N segregated at the Σ3 (112)[1-10] symmetric tilt grain boundary in fcc Ir, solute coverage of one atom per 0.72 nm²
functional: r2SCAN
remark: only its sign was checked against measurements
Rice-Wang change in the work of separation per solute atom (negative if embrittling) (solute at its most stable site on either fracture surface): -2.82 eV
change in the work of separation per area (solute at its most stable site on either fracture surface): -0.62 J/m²

product-side complex on the gas-phase abstraction pathway from MoO<sub>2</sub>F<sub>2</sub> + H to MoO<sub>2</sub>F + HF, multiplicity = 2
functional: ωB97X-D3(BJ)
Mo-F distance (bond that the reaction breaks): 2.23 Å
Mo-F Mayer bond order (bond that the reaction breaks): 0.28
H-F distance (bond that the reaction forms): 0.98 Å
H-F Mayer bond order (bond that the reaction forms): 0.79

the gas-phase ion-pair formation e⁻ + SeHCl → SeH⁺ + Cl⁻ + e⁻
functional: B2GP-PLYP-D3(BJ)//ωB97X-D3(BJ)
remark: not checked against measurements
thermochemical threshold energy at 0 K: 8.62 eV

the reaction MoO(OH)Cl2* → MoOCl2* + OH* on Si-terminated hexagonal MoSi2(10-11)
functional: r2SCAN+rVV10//rev-vdW-DF2
remark: this method puts whole depositions too far uphill
reaction energy (each species adsorbed separately): -0.89 eV